Relaxed structures from a DFT study of the Si vacancy on Si-terminated ThSi2-type LaSi2(101)

They can include metastable forms and reference structures, such as a clean host or a free molecule. Learned potentials proposed many of the starting structures, and made any amorphous part.

A slab (La40Si87), relaxed in r2SCAN with the first 48 atoms held:
127
Lattice="8.7528 -14.378 0 8.7528 14.378 0 0 0 25" pbc="T T F"
La 8.753 -7.786 6.5
La 2.188 -0.597 6.5
La 6.565 -0.597 6.5
La 10.941 -0.597 6.5
La 15.317 -0.597 6.5
La 4.376 6.592 6.5
La 8.753 6.592 6.5
La 13.129 6.592 6.5
Si 8.753 -12.826 7.187
Si 6.565 -5.637 7.187
Si 10.941 -5.637 7.187
Si 4.376 1.552 7.187
Si 8.753 1.552 7.187
Si 13.129 1.552 7.187
Si 6.565 8.741 7.187
Si 10.941 8.741 7.187
Si 8.753 -10.602 7.898
Si 2.188 -3.413 7.898
Si 6.565 -3.413 7.898
Si 10.941 -3.413 7.898
Si 15.317 -3.413 7.898
Si 4.376 3.776 7.898
Si 8.753 3.776 7.898
Si 13.129 3.776 7.898
Si 6.565 -9.565 8.229
Si 10.941 -9.565 8.229
Si 4.376 -2.375 8.229
Si 8.753 -2.376 8.229
Si 13.129 -2.376 8.229
Si 6.565 4.814 8.229
Si 10.941 4.814 8.229
Si 8.753 12.002 8.229
Si 6.565 -7.34 8.94
Si 10.941 -7.34 8.94
Si 4.376 -0.151 8.94
Si 8.753 -0.151 8.94
Si 13.129 -0.151 8.94
Si 6.565 7.038 8.94
Si 10.941 7.038 8.94
Si 8.753 14.227 8.94
La 4.376 -5.191 9.627
La 8.753 -5.191 9.627
La 13.129 -5.191 9.627
La 2.188 1.998 9.627
La 6.565 1.998 9.627
La 10.941 1.998 9.627
La 15.317 1.998 9.627
La 8.753 9.187 9.627
La 2.178 -1.87 10.648
La 6.555 -1.91 10.64
La 10.942 -1.903 10.619
La 15.316 -1.869 10.624
La 4.386 5.275 10.623
La 8.767 5.295 10.619
La 13.125 5.324 10.646
La 8.75 -9.077 10.655
Si 8.776 -14.033 11.331
Si 6.567 -6.858 11.328
Si 10.953 -6.917 11.32
Si 4.351 0.29 11.336
Si 8.755 0.269 11.305
Si 13.112 0.327 11.291
Si 6.578 7.482 11.281
Si 10.935 7.518 11.308
Si 10.976 -4.687 12.006
Si 8.778 2.496 12.021
Si 6.579 9.715 12.006
Si 8.72 -11.82 12.1
Si 6.547 -4.663 12.103
Si 4.381 2.501 12.062
Si 13.116 2.559 12.056
Si 10.9 9.74 12.067
Si 8.767 -3.715 12.407
Si 13.149 -3.674 12.351
Si 4.334 -3.636 12.375
Si 6.594 3.484 12.359
Si 10.937 3.548 12.373
Si 15.283 3.608 12.402
Si 8.726 10.777 12.367
Si 2.185 3.489 12.453
Si 10.972 -8.654 13.046
Si 8.781 -1.492 13.005
Si 13.113 -1.437 12.966
Si 6.614 5.721 12.964
Si 10.912 5.789 13.005
Si 8.74 13.021 13.027
Si 6.543 -8.511 13.09
Si 4.336 -1.42 13.061
La 13.207 -6.543 13.618
La 15.233 0.729 13.64
La 6.631 0.634 13.657
La 10.931 0.68 13.661
La 8.716 7.915 13.651
La 8.915 -6.462 13.755
La 4.275 -6.406 13.756
La 2.188 0.793 13.955
La 11.041 -3.207 14.79
La 2.056 -3.055 14.822
La 15.284 -3.112 14.786
La 4.539 4.002 14.812
La 8.782 4.016 14.798
La 8.605 -10.257 14.854
La 6.445 -3.254 14.877
La 13.09 4.139 14.857
Si 13.1 -1.007 15.302
Si 6.633 6.148 15.299
Si 10.885 6.209 15.344
Si 11.079 -8.273 15.391
Si 8.748 -1.148 15.356
Si 4.423 -1.02 15.395
Si 8.634 13.464 15.364
Si 6.566 -7.966 15.524
Si 11.24 -6.012 15.918
Si 8.438 -13.057 15.969
Si 4.699 1.209 15.998
Si 13.025 1.188 16.045
Si 6.575 8.333 16.043
Si 8.857 1.067 16.077
Si 10.554 8.346 16.172
Si 7.593 -5.9 16.319
Si 13.255 -4.957 16.288
Si 6.767 2.194 16.348
Si 15.12 2.31 16.326
Si 10.926 2.276 16.37
Si 8.573 9.518 16.411
Si 5.413 -6.173 16.644
Si 3.69 -4.777 16.723

A slab (La40Si87), relaxed in r2SCAN with the first 48 atoms held:
127
Lattice="8.7528 -14.378 0 8.7528 14.378 0 0 0 25" pbc="T T F"
La 8.753 -7.786 6.5
La 2.188 -0.597 6.5
La 6.565 -0.597 6.5
La 10.941 -0.597 6.5
La 15.317 -0.597 6.5
La 4.376 6.592 6.5
La 8.753 6.592 6.5
La 13.129 6.592 6.5
Si 8.753 -12.826 7.187
Si 6.565 -5.637 7.187
Si 10.941 -5.637 7.187
Si 4.376 1.552 7.187
Si 8.753 1.552 7.187
Si 13.129 1.552 7.187
Si 6.565 8.741 7.187
Si 10.941 8.741 7.187
Si 8.753 -10.602 7.898
Si 2.188 -3.413 7.898
Si 6.565 -3.413 7.898
Si 10.941 -3.413 7.898
Si 15.317 -3.413 7.898
Si 4.376 3.776 7.898
Si 8.753 3.776 7.898
Si 13.129 3.776 7.898
Si 6.565 -9.565 8.229
Si 10.941 -9.565 8.229
Si 4.376 -2.375 8.229
Si 8.753 -2.376 8.229
Si 13.129 -2.376 8.229
Si 6.565 4.814 8.229
Si 10.941 4.814 8.229
Si 8.753 12.002 8.229
Si 6.565 -7.34 8.94
Si 10.941 -7.34 8.94
Si 4.376 -0.151 8.94
Si 8.753 -0.151 8.94
Si 13.129 -0.151 8.94
Si 6.565 7.038 8.94
Si 10.941 7.038 8.94
Si 8.753 14.227 8.94
La 4.376 -5.191 9.627
La 8.753 -5.191 9.627
La 13.129 -5.191 9.627
La 2.188 1.998 9.627
La 6.565 1.998 9.627
La 10.941 1.998 9.627
La 15.317 1.998 9.627
La 8.753 9.187 9.627
La 8.752 -9.083 10.641
La 6.562 -1.897 10.64
La 10.94 -1.904 10.627
La 15.325 -1.879 10.63
La 4.381 5.288 10.635
La 8.759 5.311 10.623
La 13.12 5.315 10.621
La 2.188 -1.866 10.655
Si 8.777 -14.046 11.337
Si 6.555 -6.892 11.317
Si 10.965 -6.908 11.319
Si 4.355 0.306 11.341
Si 8.758 0.284 11.298
Si 13.113 0.303 11.291
Si 6.572 7.502 11.297
Si 10.946 7.527 11.307
Si 8.773 2.515 12.018
Si 13.108 2.538 12.019
Si 6.576 9.726 12.045
Si 8.724 -11.832 12.094
Si 6.551 -4.678 12.087
Si 10.941 -4.692 12.052
Si 4.375 2.522 12.075
Si 10.945 9.741 12.085
Si 15.29 3.549 12.348
Si 10.934 3.553 12.342
Si 8.756 -3.682 12.368
Si 13.125 -3.676 12.369
Si 4.374 -3.624 12.389
Si 6.588 3.516 12.364
Si 8.756 10.774 12.38
Si 2.172 3.512 12.47
Si 6.523 -8.61 13.05
Si 8.785 -1.468 13.015
Si 13.111 -1.444 12.994
Si 6.6 5.751 12.983
Si 10.918 5.79 12.987
Si 10.957 -8.625 13.057
Si 4.36 -1.397 13.071
Si 8.772 13.014 13.057
La 8.789 -6.486 13.615
La 15.236 0.712 13.639
La 13.176 -6.507 13.673
La 4.33 -6.442 13.71
La 6.642 0.667 13.661
La 10.935 0.691 13.656
La 8.747 7.92 13.678
La 2.209 0.804 13.963
La 15.307 -3.099 14.816
La 4.517 4.048 14.824
La 8.795 4.071 14.787
La 13.053 4.096 14.751
La 8.574 -10.168 14.874
La 6.58 -3.189 14.92
La 10.948 -3.215 14.876
La 2.155 -3.061 14.881
Si 13.078 -1.004 15.334
Si 6.62 6.189 15.321
Si 10.96 6.231 15.337
Si 10.971 -8.245 15.421
Si 4.473 -0.975 15.401
Si 8.789 -1.048 15.353
Si 8.661 13.492 15.389
Si 8.451 -13.004 15.929
Si 13.038 1.212 16.029
Si 4.714 1.256 16
Si 11.17 -6.031 16.09
Si 8.874 1.152 16.079
Si 6.607 8.372 16.086
Si 10.78 8.404 16.119
Si 6.215 -5.872 16.342
Si 6.772 2.263 16.337
Si 10.946 2.337 16.332
Si 15.123 2.369 16.281
Si 8.808 -5.216 16.438
Si 4.165 -4.864 16.434
Si 13.245 -4.913 16.35
Si 8.695 9.535 16.359
Si 7.964 -7.391 16.532

A slab (La40Si87), relaxed in r2SCAN with the first 48 atoms held:
127
Lattice="8.7528 -14.378 0 8.7528 14.378 0 0 0 25" pbc="T T F"
La 8.753 -7.786 6.5
La 2.188 -0.597 6.5
La 6.565 -0.597 6.5
La 10.941 -0.597 6.5
La 15.317 -0.597 6.5
La 4.376 6.592 6.5
La 8.753 6.592 6.5
La 13.129 6.592 6.5
Si 8.753 -12.826 7.187
Si 6.565 -5.637 7.187
Si 10.941 -5.637 7.187
Si 4.376 1.552 7.187
Si 8.753 1.552 7.187
Si 13.129 1.552 7.187
Si 6.565 8.741 7.187
Si 10.941 8.741 7.187
Si 8.753 -10.602 7.898
Si 2.188 -3.413 7.898
Si 6.565 -3.413 7.898
Si 10.941 -3.413 7.898
Si 15.317 -3.413 7.898
Si 4.376 3.776 7.898
Si 8.753 3.776 7.898
Si 13.129 3.776 7.898
Si 6.565 -9.565 8.229
Si 10.941 -9.565 8.229
Si 4.376 -2.375 8.229
Si 8.753 -2.376 8.229
Si 13.129 -2.376 8.229
Si 6.565 4.814 8.229
Si 10.941 4.814 8.229
Si 8.753 12.002 8.229
Si 6.565 -7.34 8.94
Si 10.941 -7.34 8.94
Si 4.376 -0.151 8.94
Si 8.753 -0.151 8.94
Si 13.129 -0.151 8.94
Si 6.565 7.038 8.94
Si 10.941 7.038 8.94
Si 8.753 14.227 8.94
La 4.376 -5.191 9.627
La 8.753 -5.191 9.627
La 13.129 -5.191 9.627
La 2.188 1.998 9.627
La 6.565 1.998 9.627
La 10.941 1.998 9.627
La 15.317 1.998 9.627
La 8.753 9.187 9.627
La 8.75 -9.085 10.634
La 6.565 -1.901 10.645
La 10.937 -1.895 10.629
La 15.318 -1.881 10.629
La 4.379 5.275 10.626
La 8.762 5.313 10.625
La 13.125 5.328 10.644
La 2.182 -1.89 10.656
Si 8.777 -14.072 11.327
Si 6.547 -6.872 11.335
Si 10.955 -6.912 11.307
Si 4.351 0.292 11.328
Si 8.759 0.307 11.288
Si 13.123 0.322 11.287
Si 6.551 7.488 11.291
Si 10.964 7.523 11.334
Si 10.952 -4.684 12.031
Si 4.386 2.509 12.05
Si 8.786 2.539 12.016
Si 13.11 2.55 12.038
Si 6.546 9.714 12.023
Si 8.732 -11.854 12.054
Si 6.569 -4.662 12.092
Si 10.931 9.736 12.091
Si 6.587 3.526 12.348
Si 8.769 -3.678 12.387
Si 13.12 -3.664 12.359
Si 2.192 3.461 12.444
Si 10.95 3.589 12.359
Si 15.292 3.561 12.37
Si 8.725 10.74 12.375
Si 4.381 -3.675 12.473
Si 10.975 -8.673 12.999
Si 6.528 -8.578 13.04
Si 4.378 -1.42 13.041
Si 8.791 -1.431 13.015
Si 13.103 -1.43 12.972
Si 6.566 5.741 12.983
Si 10.961 5.822 13.045
Si 8.73 12.973 13.032
La 6.625 0.716 13.606
La 10.963 0.732 13.631
La 15.242 0.705 13.647
La 8.684 7.892 13.645
La 8.831 -6.534 13.661
La 13.135 -6.515 13.666
La 2.178 0.735 13.899
La 4.37 -6.381 13.959
La 8.653 -10.322 14.796
La 10.943 -3.156 14.815
La 2.041 -3.087 14.843
La 15.253 -3.122 14.796
La 4.513 3.987 14.814
La 8.797 4.051 14.789
La 13.111 4.135 14.833
La 6.72 -3.122 14.899
Si 13.056 -0.999 15.315
Si 6.582 6.146 15.327
Si 11.001 -8.313 15.354
Si 6.608 -8.145 15.377
Si 8.717 -0.972 15.402
Si 10.852 6.261 15.378
Si 8.642 13.424 15.366
Si 4.458 -1.057 15.463
Si 8.473 -13.099 15.963
Si 6.884 -5.93 15.99
Si 4.635 1.192 16.026
Si 10.62 8.495 15.977
Si 11.052 -6.098 16.067
Si 9.004 1.23 16.057
Si 13.083 1.195 16.051
Si 6.456 8.335 16.087
Si 15.173 2.298 16.317
Si 11.036 2.365 16.346
Si 8.548 9.473 16.33
Si 8.961 -4.973 16.36
Si 13.116 -4.914 16.369
Si 6.807 2.07 16.531
Si 6.533 -0.402 16.669

A slab (La60Si132), relaxed in r2SCAN with the first 72 atoms held:
192
Lattice="13.1292 -14.378 0 13.1292 14.378 0 0 0 25" pbc="T T F"
La 8.753 -7.786 6.5
La 13.129 -7.786 6.5
La 17.506 -7.786 6.5
La 2.188 -0.597 6.5
La 6.565 -0.597 6.5
La 10.941 -0.597 6.5
La 15.317 -0.597 6.5
La 19.694 -0.597 6.5
La 24.07 -0.597 6.5
La 8.753 6.592 6.5
La 13.129 6.592 6.5
La 17.506 6.592 6.5
Si 13.129 -12.826 7.187
Si 6.565 -5.637 7.187
Si 10.941 -5.637 7.187
Si 15.317 -5.637 7.187
Si 19.694 -5.637 7.187
Si 4.376 1.552 7.187
Si 8.753 1.552 7.187
Si 13.129 1.552 7.187
Si 17.506 1.552 7.187
Si 21.882 1.552 7.187
Si 10.941 8.741 7.187
Si 15.317 8.741 7.187
Si 13.129 -10.602 7.898
Si 6.565 -3.413 7.898
Si 10.941 -3.413 7.898
Si 15.317 -3.413 7.898
Si 19.694 -3.413 7.898
Si 4.376 3.776 7.898
Si 8.753 3.776 7.898
Si 13.129 3.776 7.898
Si 17.506 3.776 7.898
Si 21.882 3.776 7.898
Si 10.941 10.965 7.898
Si 15.317 10.965 7.898
Si 10.941 -9.565 8.229
Si 15.317 -9.565 8.229
Si 4.376 -2.376 8.229
Si 8.753 -2.376 8.229
Si 13.129 -2.376 8.229
Si 17.506 -2.376 8.229
Si 21.882 -2.376 8.229
Si 6.565 4.814 8.229
Si 10.941 4.814 8.229
Si 15.317 4.814 8.229
Si 19.694 4.814 8.229
Si 13.129 12.002 8.229
Si 10.941 -7.34 8.94
Si 15.317 -7.34 8.94
Si 4.376 -0.151 8.94
Si 8.753 -0.151 8.94
Si 13.129 -0.151 8.94
Si 17.506 -0.151 8.94
Si 21.882 -0.151 8.94
Si 6.565 7.038 8.94
Si 10.941 7.038 8.94
Si 15.317 7.038 8.94
Si 19.694 7.038 8.94
Si 13.129 14.227 8.94
La 8.753 -5.191 9.627
La 13.129 -5.191 9.627
La 17.506 -5.191 9.627
La 2.188 1.998 9.627
La 6.565 1.998 9.627
La 10.941 1.998 9.627
La 15.317 1.998 9.627
La 19.694 1.998 9.627
La 24.07 1.998 9.627
La 8.753 9.187 9.627
La 13.129 9.187 9.627
La 17.506 9.187 9.627
La 8.753 -9.078 10.633
La 13.129 -9.078 10.633
La 17.506 -9.078 10.633
La 2.188 -1.889 10.633
La 6.565 -1.889 10.633
La 10.941 -1.889 10.633
La 15.317 -1.889 10.633
La 19.694 -1.889 10.633
La 24.07 -1.889 10.633
La 8.753 5.3 10.633
La 13.129 5.3 10.633
La 17.506 5.3 10.633
Si 13.129 -14.081 11.313
Si 6.565 -6.892 11.313
Si 10.941 -6.892 11.313
Si 15.317 -6.892 11.313
Si 19.694 -6.892 11.313
Si 4.376 0.297 11.313
Si 8.753 0.297 11.313
Si 13.129 0.297 11.313
Si 17.506 0.297 11.313
Si 21.882 0.297 11.313
Si 10.941 7.486 11.313
Si 15.317 7.486 11.313
Si 13.129 -11.863 12.057
Si 6.565 -4.674 12.057
Si 10.941 -4.674 12.057
Si 15.317 -4.674 12.057
Si 19.694 -4.674 12.057
Si 4.376 2.515 12.057
Si 8.753 2.515 12.057
Si 13.129 2.515 12.057
Si 17.506 2.515 12.057
Si 21.882 2.515 12.057
Si 10.941 9.704 12.057
Si 15.317 9.704 12.057
Si 10.941 -10.855 12.361
Si 15.317 -10.855 12.361
Si 4.376 -3.666 12.361
Si 8.753 -3.666 12.361
Si 13.129 -3.666 12.361
Si 17.506 -3.666 12.361
Si 21.882 -3.666 12.361
Si 6.565 3.523 12.361
Si 10.941 3.523 12.361
Si 15.317 3.523 12.361
Si 19.694 3.523 12.361
Si 13.129 10.712 12.361
Si 10.941 -8.633 13.019
Si 15.317 -8.633 13.019
Si 4.376 -1.444 13.019
Si 8.753 -1.444 13.019
Si 13.129 -1.444 13.019
Si 17.506 -1.444 13.019
Si 21.882 -1.444 13.019
Si 6.565 5.745 13.019
Si 10.941 5.745 13.019
Si 15.317 5.745 13.019
Si 19.694 5.745 13.019
Si 13.129 12.934 13.019
La 8.753 -6.503 13.705
La 13.129 -6.503 13.705
La 17.506 -6.503 13.705
La 2.188 0.686 13.705
La 6.565 0.686 13.705
La 10.941 0.686 13.705
La 15.317 0.686 13.705
La 19.694 0.686 13.705
La 24.07 0.686 13.705
La 8.753 7.875 13.705
La 13.129 7.875 13.705
La 17.506 7.875 13.705
La 13.129 -10.326 14.836
La 6.565 -3.137 14.836
La 10.941 -3.137 14.836
La 15.317 -3.137 14.836
La 19.694 -3.137 14.836
La 4.376 4.052 14.836
La 8.753 4.052 14.836
La 13.129 4.052 14.836
La 17.506 4.052 14.836
La 21.882 4.052 14.836
La 10.941 11.241 14.836
La 15.317 11.241 14.836
Si 10.941 -8.194 15.357
Si 15.317 -8.194 15.357
Si 4.376 -1.005 15.357
Si 8.753 -1.005 15.357
Si 13.129 -1.005 15.357
Si 17.506 -1.005 15.357
Si 21.882 -1.005 15.357
Si 6.565 6.184 15.357
Si 10.941 6.184 15.357
Si 15.317 6.184 15.357
Si 19.694 6.184 15.357
Si 13.129 13.373 15.357
Si 13.129 -13.185 16.097
Si 6.565 -5.996 16.097
Si 10.941 -5.996 16.097
Si 15.317 -5.996 16.097
Si 19.694 -5.996 16.097
Si 4.376 1.193 16.097
Si 8.753 1.193 16.097
Si 13.129 1.193 16.097
Si 17.506 1.193 16.097
Si 21.882 1.193 16.097
Si 10.941 8.382 16.097
Si 15.317 8.382 16.097
Si 8.753 -4.9 16.354
Si 13.129 -4.9 16.354
Si 17.506 -4.9 16.354
Si 2.188 2.289 16.354
Si 6.565 2.289 16.354
Si 10.941 2.289 16.354
Si 15.317 2.289 16.354
Si 19.694 2.289 16.354
Si 24.07 2.289 16.354
Si 8.753 9.478 16.354
Si 13.129 9.478 16.354
Si 17.506 9.478 16.354

A slab (La60Si131), relaxed in r2SCAN with the first 72 atoms held:
191
Lattice="13.1292 -14.378 0 13.1292 14.378 0 0 0 25" pbc="T T F"
La 8.753 -7.786 6.5
La 13.129 -7.786 6.5
La 17.506 -7.786 6.5
La 2.188 -0.597 6.5
La 6.565 -0.597 6.5
La 10.941 -0.597 6.5
La 15.317 -0.597 6.5
La 19.694 -0.597 6.5
La 24.07 -0.597 6.5
La 8.753 6.592 6.5
La 13.129 6.592 6.5
La 17.506 6.592 6.5
Si 13.129 -12.826 7.187
Si 6.565 -5.637 7.187
Si 10.941 -5.637 7.187
Si 15.317 -5.637 7.187
Si 19.694 -5.637 7.187
Si 4.376 1.552 7.187
Si 8.753 1.552 7.187
Si 13.129 1.552 7.187
Si 17.506 1.552 7.187
Si 21.882 1.552 7.187
Si 10.941 8.741 7.187
Si 15.317 8.741 7.187
Si 13.129 -10.602 7.898
Si 6.565 -3.413 7.898
Si 10.941 -3.413 7.898
Si 15.317 -3.413 7.898
Si 19.694 -3.413 7.898
Si 4.376 3.776 7.898
Si 8.753 3.776 7.898
Si 13.129 3.776 7.898
Si 17.506 3.776 7.898
Si 21.882 3.776 7.898
Si 10.941 10.965 7.898
Si 15.317 10.965 7.898
Si 10.941 -9.565 8.229
Si 15.317 -9.565 8.229
Si 4.376 -2.376 8.229
Si 8.753 -2.376 8.229
Si 13.129 -2.376 8.229
Si 17.506 -2.376 8.229
Si 21.882 -2.376 8.229
Si 6.565 4.814 8.229
Si 10.941 4.814 8.229
Si 15.317 4.814 8.229
Si 19.694 4.814 8.229
Si 13.129 12.002 8.229
Si 10.941 -7.34 8.94
Si 15.317 -7.34 8.94
Si 4.376 -0.151 8.94
Si 8.753 -0.151 8.94
Si 13.129 -0.151 8.94
Si 17.506 -0.151 8.94
Si 21.882 -0.151 8.94
Si 6.565 7.038 8.94
Si 10.941 7.038 8.94
Si 15.317 7.038 8.94
Si 19.694 7.038 8.94
Si 13.129 14.227 8.94
La 8.753 -5.191 9.627
La 13.129 -5.191 9.627
La 17.506 -5.191 9.627
La 2.188 1.998 9.627
La 6.565 1.998 9.627
La 10.941 1.998 9.627
La 15.317 1.998 9.627
La 19.694 1.998 9.627
La 24.07 1.998 9.627
La 8.753 9.187 9.627
La 13.129 9.187 9.627
La 17.506 9.187 9.627
La 8.74 -9.07 10.63
La 13.127 -9.088 10.64
La 17.51 -9.097 10.644
La 6.569 -1.877 10.637
La 10.948 -1.902 10.643
La 15.321 -1.91 10.631
La 19.679 -1.904 10.627
La 24.06 -1.891 10.63
La 8.765 5.307 10.628
La 13.141 5.307 10.63
La 17.505 5.312 10.626
La 2.182 -1.88 10.653
Si 13.127 -14.082 11.325
Si 6.561 -6.864 11.312
Si 10.941 -6.888 11.312
Si 15.319 -6.92 11.328
Si 19.692 -6.902 11.315
Si 4.354 0.313 11.311
Si 8.792 0.297 11.305
Si 13.148 0.286 11.302
Si 17.498 0.289 11.303
Si 21.853 0.291 11.295
Si 10.952 7.5 11.309
Si 15.32 7.519 11.312
Si 13.093 -11.863 12.044
Si 8.808 2.528 12.018
Si 13.154 2.508 12.036
Si 17.501 2.515 12.036
Si 21.841 2.515 12.03
Si 10.942 -4.676 12.069
Si 15.317 -4.703 12.061
Si 19.684 -4.691 12.056
Si 6.562 -4.644 12.076
Si 4.377 2.519 12.083
Si 10.946 9.716 12.058
Si 15.325 9.738 12.087
Si 6.606 3.541 12.324
Si 10.898 -10.86 12.356
Si 15.302 -10.903 12.439
Si 8.752 -3.652 12.375
Si 13.139 -3.692 12.377
Si 17.498 -3.69 12.37
Si 21.868 -3.683 12.357
Si 4.386 -3.623 12.363
Si 10.986 3.533 12.353
Si 15.331 3.541 12.356
Si 19.672 3.543 12.356
Si 13.134 10.736 12.367
Si 15.328 -8.674 13.028
Si 10.901 -8.631 13
Si 13.157 -1.464 13.008
Si 17.496 -1.463 13.005
Si 21.826 -1.46 12.999
Si 6.599 5.732 13.015
Si 10.973 5.76 13.001
Si 15.335 5.776 13
Si 19.675 5.774 13.008
Si 13.09 12.957 13.045
Si 4.365 -1.392 13.066
Si 8.78 -1.43 13.068
La 6.639 0.754 13.545
La 23.969 0.67 13.648
La 8.736 -6.48 13.702
La 13.134 -6.543 13.711
La 17.514 -6.538 13.702
La 11.017 0.699 13.669
La 15.336 0.682 13.676
La 19.654 0.688 13.673
La 8.767 7.872 13.698
La 13.139 7.905 13.7
La 17.507 7.923 13.695
La 2.075 0.73 13.801
La 12.988 -10.329 14.793
La 19.665 -3.181 14.839
La 4.566 3.982 14.831
La 8.847 4.034 14.786
La 13.197 4.077 14.799
La 17.499 4.075 14.805
La 21.812 4.067 14.813
La 10.901 11.24 14.838
La 10.933 -3.152 14.852
La 15.323 -3.19 14.851
La 6.53 -3.064 14.906
La 15.346 11.339 14.874
Si 10.886 -8.194 15.342
Si 13.133 -1.034 15.346
Si 17.494 -1.035 15.342
Si 21.819 -1.032 15.336
Si 4.437 -0.672 15.308
Si 10.975 6.186 15.345
Si 15.336 6.232 15.338
Si 15.379 -8.333 15.389
Si 6.606 6.125 15.361
Si 19.665 6.217 15.351
Si 13.034 13.413 15.376
Si 8.715 -0.969 15.454
Si 12.787 -13.112 15.967
Si 15.333 -6.098 16.089
Si 10.937 -6 16.092
Si 19.695 -6.05 16.111
Si 6.559 -5.948 16.062
Si 9.151 1.231 16.137
Si 13.269 1.156 16.087
Si 17.494 1.163 16.079
Si 21.723 1.154 16.083
Si 10.95 8.384 16.095
Si 15.316 8.449 16.054
Si 23.847 2.259 16.326
Si 13.128 9.518 16.348
Si 17.494 9.528 16.348
Si 13.148 -4.958 16.354
Si 17.5 -4.976 16.372
Si 8.747 -4.886 16.363
Si 6.954 2.022 16.406
Si 11.203 2.324 16.432
Si 15.374 2.313 16.362
Si 19.614 2.307 16.36
Si 8.74 9.444 16.358
Si 6.564 -0.303 16.451
